First-principles data

Crystal, System, Theory, Remark, Result
a free-standing (001) film of 6 cation layers cut from monoclinic (P21/c) HfO2, with 2 NH3 taken up on each face per 26 Å² cell, PBEsol on r2SCAN+rVV10 geometries, not checked against measurements; sensitive to the arrangement of H, absolute vacuum-level difference between the two surfaces 0.00 eV
M-phase (P21/c) ZrO2 (-111) film with 5 layers of metal ions and vacuum on both sides, HF coverage of 4 per 44 Å² on each side, PBEsol on r2SCAN+rVV10 geometries, not checked against measurements; sensitive to the arrangement of H, absolute vacuum-level difference between the two surfaces 0.00 eV
"freestanding Hf0.5Zr0.5O2 membrane with (211) faces and 5 cation layers, derived from the antipolar orthorhombic Pbca polymorph", "orientation given in the axes of a 10.0 × 5.2 × 5.1 Å cell, Hf planes alternating with Zr planes, 4 H2O per surface, in-plane cell area 90 Å²", LDA on r2SCAN+rVV10 geometries, not checked against measurements; sensitive to the arrangement of H, absolute vacuum-level difference between the two surfaces 0.34 eV
a free-standing (110) film of 4 cation layers cut from rutile (P42/mnm) TiO2, "2×1 cell, with 4 HF taken up on each face per 38 Å² cell", PBEsol on r2SCAN+rVV10 geometries, not checked against measurements; some molecules are loosely bound and turn easily; sensitive to the arrangement of H, absolute vacuum-level difference between the two surfaces 0.00 eV
"free-standing α-Ga2O3 in the corundum structure (R-3c, (11-20) slab, thickness = 6 cation layers)", "hkl in the 5.0 × 5.0 × 13.4 Å cell setting, 2 HF/39 Å² adsorbed on each face", r2SCAN+rVV10, not checked against measurements; sensitive to the arrangement of H, "absolute vacuum-level difference between the two surfaces 0.00 eV; ΔIP vs. bare film (bulk VBM reference, mean of both surfaces) -0.19 eV"
a free-standing (10-10) film of 6 cation layers cut from wurtzite (P63mc) AlN, "2×1 cell, with 2 H2O taken up on each face per 31 Å² cell", r2SCAN+rVV10, not checked against measurements; sensitive to the arrangement of H, "absolute vacuum-level difference between the two surfaces 0.00 eV; ΔIP vs. bare film (bulk VBM reference, mean of both surfaces) 0.82 eV"
a free-standing (101) film of 6 cation layers cut from rutile (P42/mnm) SnO2, with 3 HF taken up on each face per 27 Å² cell, r2SCAN+rVV10, not checked against measurements; some molecules are loosely bound and turn easily; sensitive to the arrangement of H, "absolute vacuum-level difference between the two surfaces 0.00 eV; ΔIP vs. bare film (bulk VBM reference, mean of both surfaces) 1.06 eV"